Simulation summary

PBEsol ΔSCF on r²SCAN+rVV10 geometries run on α-cristobalite SiO2(101) with 4.9 single silanols per nm², N atom (in C9H16HfN2; bonded to 2 C and Hf) of the adsorbed product of the step O-Hf(C5H5)(NMe2)2* + H → O-Hf(C5H5)(NMe2)(NMeCH2)* + H2 (earlier: HfCp(NMe2)3 binds at O-H and loses NMe2 as HNMe2), coverage 0.61 per nm² (remark: its lab check passed, but had no case like this; the product may have lower forms) finished: nitrogen 1s ionisation energy referred to the adsorbate-free surface's vacuum level after calibration against a single measured line = 404.24 eV
r²SCAN run on amorphous phase of InGaZnO4 (3 K/ps quench), O atom (bonded to 3 In and 1 Zn; 3.47 Å from the defect) at an O vacancy holding one H (charge -1; as H on metal; the missing O was bonded to 1 In, 1 Ga and 2 Zn; nearest metals Ga at 1.7 Å, Zn at 1.9 Å, In at 2.4 Å, Zn at 2.5 Å and Ga at 3.5 Å) (remark: such values missed their lab check; a learned potential made the glass; it may ionize in a larger cell; metals trap two of the electrons, and in HSE06 such forms are almost never as stable as charge +1) finished: nuclear quadrupole coupling constant C_Q of ¹⁷O = 2.23 MHz, η (EFG) = 0.85